Crystal	Case	Functional	Remark	Average first-shell distance around thallium [Å]	Shortest distance from Tl to an atom in its first coordination shell [Å]	Longest first-neighbour distance around the thallium atom [Å]	Tl offset from the regular lattice position [Å]	⟨dNN⟩ of the replaced atom in the pure host [Å]	Mean linear eigenstrain of the cell [%]
Tl-substituted Si3Ge (P-4m2, 1.04% of Si atoms replaced, dopant density 3.8×10²⁰ cm⁻³)	chemically ordered alloy, neutral supercell dopants, site coordinated by 2 Si + 2 Ge, host r2SCAN lattice constants, mm2 site symmetry	DFT-r2SCAN	not checked against measurements; another form is close in energy, and other methods may prefer it	2.557	2.523	2.591	0.05	2.379	0.165